Calculated properties

[DFT-r2SCAN] α-tantalum, Ga substitutional (remark: the same calculation in PBEsol missed its lab check): relaxation volume ΔV_rel = -2.7 Å3, rate of change of formation energy with (110) in-plane biaxial tensile strain = 33 meV/%, strain coefficient of the formation energy for uniaxial stress along [100], tension positive = 9 meV/%
[DFT-HSE06] hexagonal gallium nitride, Mn-vacancy pair (Mn_Ga–V_Ga), most favourable atomic arrangement for each defect charge (remark: the spin is unsure; not checked against measurements): charge-state -1 relaxation volume, Fermi level pinned to the valence band edge = 2.5 Å3, charge-state -1 relaxation volume, Fermi level pinned to the conduction band edge = -3.6 Å3, strain derivative of the defect formation energy, dE_f/dε, for biaxial tension in the (001) plane, q = -1, E_F at the VBM = -109 meV/%, strain derivative of the defect formation energy for uniaxial stress along [100] (tensile strain positive), charge state -1, E_F at the VBM, minimum over defect orientations = -64 meV/%, upper limit over orientations of the formation energy vs. tensile strain slope, uniaxial stress along [100], charge -1, Fermi energy at the valence band edge = -24 meV/%